Simulation summary

Within r2SCAN, Nb₃TiO₆ (R3̄) is found to have a ρ_calc of 5.37 g/cm^3, an energy above the lowest-energy combination of other phases of -53 meV atom⁻¹ and a cohesive energy of 6.89 eV atom⁻¹.
Within r2SCAN, SrZrSe3 (Pnma) is found to have a ρ_calc of 5.26 g/cm^3, an energy above the lowest-energy combination of other phases of 12 meV atom⁻¹ and a cohesive energy of 4.90 eV atom⁻¹.
Within r2SCAN+rVV10, AgInTeSe (I212121) is found to have a ρ_calc of 5.85 g/cm^3, an energy above the lowest-energy combination of other phases of 11 meV atom⁻¹ and a cohesive energy of 3.14 eV atom⁻¹.
ScTe (P6₃/mmc) was studied in r2SCAN, where its ρ_calc equals 5.63 g/cm^3, its energy above the lowest-energy combination of other phases equals 17 meV atom⁻¹ and its DOS(EF) equals 0.59 per eV per atom. In experiments on ScTe (hexagonal, P63/mmc), the density is 5.65 g/cm³ (298 K).
Si₂BP (I4̄2d) was studied in r2SCAN, where its ρ_calc equals 2.67 g/cm^3, its energy above the lowest-energy combination of other phases equals 38 meV atom⁻¹ and its cohesive energy equals 4.93 eV atom⁻¹.
Within r2SCAN, Na₂BaMgP₂O₈ (P3̄) is found to have a ρ_calc of 3.90 g/cm^3, an energy above the lowest-energy combination of other phases of -28 meV atom⁻¹ and a cohesive energy of 5.34 eV atom⁻¹.
monoclinic FeGe was studied in r2SCAN, where its ρ_calc equals 7.52 g/cm^3, its energy above the lowest-energy combination of other phases equals 79 meV atom⁻¹, its cohesive energy equals 4.24 eV atom⁻¹ and its DOS(EF) equals 0.45 per eV per atom.
Within r2SCAN+U, Ca2Pb2CuFeO6 (Pnc2) is found to have a ρ_calc of 6.74 g/cm^3 and an energy above the lowest-energy combination of other phases of 56 meV atom⁻¹.